Q: What does PBE give for cubic potassium hexabromostannate [Fm-3m, No. 225]?
A: The CBM effective mass is 0.33 m_0.

Q: What does LDA give for AlGaNAs [Pmm2, No. 25]?
A: The D(E) averaged from about 0.2 eV below to about 0.2 eV above EF is 0.143 states/eV per atom.

Q: What does HSE06 give for ordered RbCdCl₁.₅I₁.₅ [P-4m2, No. 115]?
A: The theoretical lowest direct band-gap energy E_dir is 1.899 eV.

Q: What does PET-OMat-S (machine-learned potential) give for ordered In₀.₅Al₀.₅N [Pm, No. 6]?
A: The volume is 10.8 Å^3/atom.